Simulation summary

| Formula | System | Theory | Remark | Log10 of the reaction probability per collision from the gas (300 °C, if the layer doesn't block it) |
|---|---|---|---|---|
| the reaction H2* → 2 H* on Ir(111) precovered with 7.8 NH per nm² | 1.03 nm² cell | harmonic transition-state theory on r²SCAN+rVV10//rev-vdW-DF2 | the same calculation in rev-vdW-DF2 missed its lab check on clean surfaces' barriers; the layer has a lower arrangement that the search missed; the barrier may be too high, as the path starts above the reactants' lowest state; counts from the reactant's rearranged layer; the top may be too high, as its layer is in a higher form than the reactant's; the saddle is mainly another motion than the bond's breaking | -4.9 |
| decomposition of surface-bound HCOOH to surface-bound HCOO and H on Mo(110) with 1.8 coadsorbed CH2CHCHCH2 per nm² | A = 1.12 nm² | harmonic transition-state theory on rev-vdW-DF2 | this method missed its lab check on clean surfaces' barriers; the layer has a lower arrangement that the search missed; any barrier to entering the layer is left out | 0.0 |
| decomposition of surface-bound CH3CH2I to surface-bound CH3CHI and H on Ru(0001) with 5.9 coadsorbed CH3 per nm² | A = 1.02 nm² | harmonic transition-state theory on optB88-vdW//rev-vdW-DF2 | the same calculation in rev-vdW-DF2 missed its lab check on clean surfaces' barriers; the barrier may be too high, as the path starts above the reactants' lowest state; any barrier to entering the layer is left out | -3.6 |